With r²SCAN, we obtain for H2Si4C4O (space group R-3m) a calculated E_g of 3.56 eV.
Calculations on Ba2Pd3PtTl2In2 (space group C2) with r²SCAN yield an average volume per atom of 25.4 Å³ per atom.